First-principles data

- Ti2O3F (Imm2, orthorhombic): r²SCAN mass density 3.75 g/cm³, crystal binding energy relative to isolated atoms 6.41 eV per atom, D(EF) 0.43 per eV per atom; vs observed: Ti2O3F (rutile, P42/mnm): density 4.26 g/cm³ (X-ray density, X-ray cell)
- TlScF4 (I4/mcm, tetragonal): r²SCAN magnetic moment 0.00 μ_B/atom
- Rb2MgSiS4 (Fddd, orthorhombic): r²SCAN+rVV10 formation energy per atom -1.40 eV per atom
- Li2Ni3F12 (R-3), element: Li: r²SCAN E_hull after complete Li extraction 30 meV atom⁻¹
- Rb2SnGeF6 (Pm): rev-vdW-DF2 formation energy per atom -2.58 eV per atom
- NaFePdF6 (R3, rhombohedral): r²SCAN+U mass density 3.94 g/cm³, formation energy ΔEcp relative to the most competing phases 75 meV atom⁻¹
- Y2InS4 (Fd-3m, cubic): r²SCAN mass density 3.84 g/cm³, formation energy ΔEcp relative to the most competing phases 81 meV atom⁻¹, crystal binding energy relative to isolated atoms 5.05 eV per atom, D(EF) 0.40 per eV per atom
- Mg2PtAg (Fm-3m, cubic): PBE formation energy per atom -0.57 eV per atom